Computed values

Calculations on a recoiling Hf atom in HfO2 (monoclinic baddeleyite structure, axes a < b < c, β = 99°, bonded to 7 O, 192-atom cell at 0 K, kicked about 3° off [001], 31° from pointing at a bonded neighbour, on a line that passes 1.1 Å from the O atom 1.8 Å ahead) with r2SCAN molecular dynamics (remark: not checked against measurements) yield an E_stored (relaxed defects, E_PKA = 39.1 eV) of 9.94 eV and an E_stored (relaxed defects, E_PKA = 42.8 eV) of 11.50 eV.

Calculations on a recoiling Te atom in Sb2Te3 (tetradymite structure, PKA bonded to 6 Sb, 140-atom supercell at 0 K, r2SCAN+rVV10 lattice constants, recoil direction [0.66 -1 0.34 -0.02], 48° off the nearest bond direction, impact parameter 0.9 Å to the Te atom 4.2 Å ahead, single trajectory at a PKA energy of 15.7 eV) with HSE06 on r2SCAN geometries (remark: not checked against measurements) yield a stored energy of the relaxed damage of 2.98 eV.

Calculations on a recoiling Al atom in AlAs (No. 216) (144-atom simulation box at 0 K, one trajectory at recoil energy 22.6 eV, 4 bonded As neighbours, knock-on along [-1 -0.72 0.65] at 11° to the direction towards one of them, As atom 2.4 Å forward along the recoil axis and 0.5 Å off it) with DFT-r2SCAN (remark: not checked against measurements) yield a stored energy of the relaxed damage of 7.78 eV.

With HSE06 on r2SCAN geometries, we obtain for a recoiling Ga atom in GaSb (No. 216) (144-atom simulation box at 0 K, one trajectory at recoil energy 24.8 eV, 4 bonded Sb neighbours, knock-on along [-1 0.15 0.55] at 46° to the direction towards one of them, Sb atom 4.9 Å forward along the recoil axis and 1.2 Å off it) (remark: not checked against measurements; the atoms were still rearranging at a trajectory's end) a stored energy of the relaxed damage of 1.55 eV.

With RPBE on r2SCAN geometries, we obtain for a recoiling N atom in BN (hexagonal BN structure, bonded to 3 B, 192-atom cell at 0 K, at r2SCAN+rVV10's lattice, kicked about 3° off [-1010], 3° from pointing at a bonded neighbour, on a line that passes 0.1 Å from the B atom 1.4 Å ahead, one trajectory after a recoil of 88.7 eV) (remark: not checked against measurements) a stored energy of the relaxed damage of 10.30 eV.

With DFT-r2SCAN, we obtain for a recoiling F atom in AlF3 (α-AlF3 structure, bonded to 2 Al, 176-atom cell at 0 K, kicked along [0.86 0.14 -1 0.32], 29° from pointing at a bonded neighbour, on a line that passes 0.9 Å from the Al atom 1.6 Å ahead, one trajectory after a recoil of 29.7 eV) (remark: not checked against measurements) a stored energy of the relaxed damage of 5.49 eV.